First-principles data

Si(100)-(2×1):H with one H per dimer atom, reaction Si-H* + RuCpEt(CO)2 → Si-Et* + RuH(C5H5)(CO)2 (RuCpEt(CO)2 = dicarbonyl(cyclopentadienyl)(ethyl)ruthenium), surface cell area 1.18 nm², p = 10 Pa | transition-state theory on HSE06-D3(BJ)//r²SCAN+rVV10 (remark: r2SCAN+rVV10 missed its lab check on sticking probabilities; a lower path may exist; with estimated vibrations) | log10 of the net turnover frequency in s⁻¹ at 150 °C, neglecting competing reactions: -19.7 | log10 of the net turnover frequency in s⁻¹ at 250 °C, neglecting competing reactions: -16.1 | log10 of the net turnover frequency in s⁻¹ at 350 °C, neglecting competing reactions: -13.6 | log10 of the net turnover frequency in s⁻¹ at 450 °C, neglecting competing reactions: -11.8
amorphous SiO2 with 4.1 OH per nm², reaction O-H* + Ru(EtCp)2 → O-Ru(EtCp)* + EtCpH (Ru(EtCp)2 = bis(ethylcyclopentadienyl)ruthenium) at a full inhibitor layer of trimethoxy(phenyl)silane (bound by SiPh(OMe)3 + H* → SiC8H11O2* + CH4O; 2.1 per nm²), less one molecule per cell,, 1.45 nm² cell, gas at 10 Pa | transition-state theory on r²SCAN+rVV10 (remark: not checked against measurements; one patch of a glass that a learned potential made; the product can fall back, so it assumes a further step that takes 1 s; the reference layer relaxed to a lower form; the slab has a lower form; with estimated vibrations) | log10 of the net turnover frequency in s⁻¹ at 150 °C, neglecting competing reactions: -18.5 | log10 of the net turnover frequency in s⁻¹ at 250 °C, neglecting competing reactions: -17.6 | log10 of the net turnover frequency in s⁻¹ at 350 °C, neglecting competing reactions: -15.1
a-Al$_{2}$O$_{3}$ slab with 7.2 surface OH per nm², reaction C3H9OSi* + H2 → C3H10OSi + H* at a full inhibitor layer of (dimethylamino)trimethylsilane (bound by SiMe3(NMe2) + H* → SiC3H9* + C2H7N; 2.7 per nm²), surface cell area 1.11 nm², p = 10 Pa | transition-state theory on HSE06-D3(BJ)//r²SCAN+rVV10 (remark: r2SCAN+rVV10 missed its lab check on layers' densities and losses; one patch of a glass that a learned potential made; the slab has a lower form) | log10 of the net turnover frequency in s⁻¹ at 150 °C, neglecting competing reactions: -20.1 | log10 of the net turnover frequency in s⁻¹ at 250 °C, neglecting competing reactions: -15.8 | log10 of the net turnover frequency in s⁻¹ at 350 °C, neglecting competing reactions: -12.8 | log10 of the net turnover frequency in s⁻¹ at 450 °C, neglecting competing reactions: -10.7
bare TiN(100), reaction RuCp2 → C10H9Ru* + H* (by C-H scission, with the H going to the surface's N; RuCp2 = bis(cyclopentadienyl)ruthenium) at a full inhibitor layer of acetic acid (bound by AcOH → C2H3O2* + ½ H2; 5.6 per nm²), less one molecule per cell,, 1.78 nm² cell, gas at 10 Pa | transition-state theory on rev-vdW-DF2//r²SCAN+rVV10 (remark: not checked against measurements; the product can fall back, so it assumes a further step that takes 1 s; with estimated vibrations) | log10 of the net turnover frequency in s⁻¹ at 150 °C, neglecting competing reactions: -21.1 | log10 of the net turnover frequency in s⁻¹ at 250 °C, neglecting competing reactions: -19.4 | log10 of the net turnover frequency in s⁻¹ at 350 °C, neglecting competing reactions: -18.2
bare Ru(0001), reaction C5H14NSi* + H2 → SiMe3(NMe2) + H* at a full inhibitor layer of (dimethylamino)trimethylsilane (bound by SiMe3(NMe2) → SiC5H14N* + ½ H2; 1.9 per nm²), 1.57 nm² cell, gas at 10 Pa | transition-state theory on optB88-vdW//r²SCAN+rVV10 (remark: r2SCAN+rVV10 missed its lab check on layers' densities and losses; a barrierless path may exist; includes a rearrangement of the surface; the adsorbed molecule has a nearly broken bond; the loss may only thin the layer) | log10 of the net turnover frequency in s⁻¹ at 150 °C, neglecting competing reactions: 1.7 | log10 of the net turnover frequency in s⁻¹ at 250 °C, neglecting competing reactions: 2.4 | log10 of the net turnover frequency in s⁻¹ at 350 °C, neglecting competing reactions: 2.5 | log10 of the net turnover frequency in s⁻¹ at 450 °C, neglecting competing reactions: 2.6
clean tungsten (110) surface, reaction [CH3S]* + Hf(NMe2)4 → NMe2* + [CH3S]Hf(NMe2)3 (Hf(NMe2)4 = tetrakis(dimethylamido)hafnium) at a full inhibitor layer of methanethiol (bound by MeSH → CH3S* + ½ H2; 8.1 per nm²), surface cell area 1.48 nm², p = 10 Pa | transition-state theory on r²SCAN+rVV10 (remark: not checked against measurements; from a constrained structure, not a true saddle; the final products' energy is unknown; with estimated vibrations) | log10 of the net turnover frequency in s⁻¹ at 150 °C, neglecting competing reactions: -62.3 | log10 of the net turnover frequency in s⁻¹ at 250 °C, neglecting competing reactions: -51.7 | log10 of the net turnover frequency in s⁻¹ at 350 °C, neglecting competing reactions: -44.5
amorphous Si$_{3}$N$_{4}$ film surface with NH$_{2}$ and NH site densities of 4.3 and 4.3 nm⁻², respectively, reaction N-H* + HfCp(NMe2)3 → N-Hf(C5H5)(NMe2)2* + HNMe2 (HfCp(NMe2)3 = (cyclopentadienyl)tris(dimethylamido)hafnium) at a full inhibitor layer of 1,2,4-triazole (bound by triazole + NH2* → C2H2N3* + NH3; 3.4 per nm²), less one molecule per cell,, surface cell area 1.16 nm², p = 10 Pa | transition-state theory on ωB97M-V//r²SCAN+rVV10 (remark: not checked against measurements; a lower path may exist; an unconfirmed saddle; its edge-sharing tetrahedra may be unusually reactive; one patch of a glass that a learned potential made; the slab has a lower form; with estimated vibrations) | log10 of the net turnover frequency in s⁻¹ at 150 °C, neglecting competing reactions: -7.5 | log10 of the net turnover frequency in s⁻¹ at 250 °C, neglecting competing reactions: -7.1 | log10 of the net turnover frequency in s⁻¹ at 350 °C, neglecting competing reactions: -6.9
0.50 ML O/Mo(110) in the (2×1) phase (3-fold hollow sites), reaction aniline → NHPh* + H* (by N-H scission, with the H going to the surface's O), surface cell area 1.12 nm², p = 10 Pa | transition-state theory on optB88-vdW//r²SCAN+rVV10 (remark: r2SCAN+rVV10 missed its lab check on sticking probabilities; the product can fall back, so it assumes a further step that takes 1 s; with estimated vibrations) | log10 of the net turnover frequency in s⁻¹ at 150 °C, neglecting competing reactions: -5.4 | log10 of the net turnover frequency in s⁻¹ at 250 °C, neglecting competing reactions: -6.2 | log10 of the net turnover frequency in s⁻¹ at 350 °C, neglecting competing reactions: -7.5 | log10 of the net turnover frequency in s⁻¹ at 450 °C, neglecting competing reactions: -8.5